Calculated properties

| compound | space group | theory | remark | energy relative to the P-1 order with 80% unlike pairs [meV/atom] |
|---|---|---|---|---|
| In₃TeSeS₂ | #1 | DFT-LDA | doubtful: it includes the strain energy of another functional's geometry | 2.340 |